1. TaReB in Pmma, (102) surface: r2SCAN meta-GGA vacuum work function 4.62 eV
2. Mn$_{5}$FeAs$_{4}$ in C2/m, #12, (100) face: r2SCAN meta-GGA vacuum work function 4.65 eV
3. Sc2Ti3Sn3 in P63/mcm, (10-10) surface: r2SCAN meta-GGA vacuum work function 3.70 eV
4. antifluorite Ir$_{2}$P, (100) face: DFT (PBEsol) vacuum work function 5.17 eV